DFT results

When an isolated Co adatom on Cu(111) with 25% Pd in the top layer is calculated with r2SCAN+rVV10 (remark: the added element's arrangement is assumed), the adatom–Cu bond length (shortest) at the lowest-barrier diffusion transition state is 2.32 Å, the adatom height at the transition state of the easiest hop, relative to the clean surface's outermost atom is 1.86 Å, the Bader charge at the saddle point of the lowest-barrier hop is 0.29 e and the size of the adatom's Hirshfeld spin moment at the activated state of the easiest hop is 2.26 Bohr magnetons.